Computed values

BeCo (Pm-3m), Fe substituting for Be, 1 in 16 / PBE (remark: doubtful) / near-Fermi-level density of states (DOS, window half-width ≈ 0.4 eV) 0.885 states/eV per atom / spin polarization near the Fermi level -27.41 % / total spin magnetic moment of the cell 7.378 Bohr magnetons / largest local magnetic moment (spin contribution) 2.120 Bohr magnetons
potassium tantalate (#221), Pb replacing K, 25% Pb doping / rSCAN (remark: doubtful: the moment doesn't fit the electron count, so bands are partly filled on this k-mesh) / total spin magnetic moment of the cell 0.594 Bohr magnetons / largest local magnetic moment (spin contribution) 0.129 Bohr magnetons
ordered Si0.5Ge0.25Sn0.25 (#25) / PBEsol / length of lattice vector a 4.056 Å / unit-cell parameter b 4.081 Å / lattice parameter c 5.785 Å
ZnSnSb2 (I-42d), (110) surface, 6.7 Å film / MACE-MPA-0 (machine-learned potential) / surface energy γ 0.38 J/m2
2H-silver aluminate / HSE06 / theoretical widest band gap in the vicinity of the Fermi level 2.972 eV / theoretical HOMO-LUMO gap 2.972 eV [measured: AgAlO2 (orthorhombic β, Pna21): band gap 2.95 eV]
Fe3Co2Ni (P-3m1), (11-20) surface, 4.0 Å film / PBE / mean nearest-neighbour distance 2.377 Å / height difference between the highest and lowest nuclei in the film 2.110 Å / minimum distance between any two atoms 2.370 Å
ordered LiTa0.5Nb0.5O3 (#148), Hf replacing Nb, substituted fraction x = 1/4 / PBE (remark: doubtful: the moment doesn't fit the electron count, so bands are partly filled on this k-mesh) / theoretical widest band gap in the vicinity of the Fermi level 2.741 eV / theoretical HOMO-LUMO gap 0.000 eV
CuAg (#129) / rSCAN / near-Fermi-level density of states (DOS, window half-width ≈ 0.4 eV) 0.270 states/eV per atom
In3AlSc2N6 (#8) / PBEsol / conduction-band effective mass 0.19 m_0
CsCl-type CoSi (Pm-3m), Ni substituting for Co, 1 in 16 / PBE (remark: doubtful) / total spin magnetic moment of the cell 8.084 Bohr magnetons
(110)-oriented Ni2CoFe surface (#25), film 4.1 angstroms in thickness / r2SCAN / theoretical VBM–CBM gap 0.00 eV
ordered CdSn0.5Ge0.5O3 (#146), In replacing Ge, substituted fraction x = 1/4 / PBEsol / length of lattice vector a 5.459 Å / lattice parameter c 13.76 Å / average distance from the dopant site to its 6 nearest neighbors 2.122 Å / atomic volume change ΔΩ/Ω0 3.852 %
VMo2TiTe8 (#6) / PBE+D3(BJ) / formation energy -0.34 eV atom⁻¹
(100)-oriented TiNbO4 surface (#119), film 3.9 angstroms in thickness / PBE / electron work function 3.92 eV
(010)-oriented GaAl2In3N6 surface (#8), film 5.0 angstroms in thickness / PBE0@PBE / theoretical VBM–CBM gap 2.26 eV
ordered In0.5GaAl0.5O3 (#146) / PBEsol (remark: doubtful) / hole effective mass (harmonic mean over directions) 1.575 m_0
(110)-oriented CoFeB surface (#69), film 3.6 angstroms in thickness / PBEsol / surface energy γ 2.98 J/m2
SnInPBr (#160), neutral Sn antisite on the P site, 28-atom supercell, referenced to the pure elements / LDA (remark: doubtful: it includes the strain energy of another functional's geometry) / ΔEf 0.48 eV
GeBi2S2Te2, Cl replacing S (6-fold site) in a sheet, substituted fraction x = 1/8 / PBEsol / substitutional energy 0.05 eV
(100)-oriented ordered YSc0.5In0.5N2 surface (#139), film 4.8 angstroms in thickness / PBE0 / theoretical VBM–CBM gap 2.03 eV
ordered In0.5Ga0.5Se (#187) / PBE+D3(BJ) / length of lattice vector a 3.899 Å / lattice parameter c 16.27 Å
PtSnSSe3 (#12), sheet, 1 monolayer / HSE06@PBE / theoretical Eg (direct) 1.798 eV
(111)-oriented cesium hexachlorostannate surface (#225), film 5.8 angstroms in thickness / LDA / electron affinity (EA) 4.16 eV
ordered Sn0.5Ge0.25Si0.25 (#156), Sb replacing Si (next to 4 Sn), substituted fraction x = 1/8 / PBEsol / substitutional energy 0.28 eV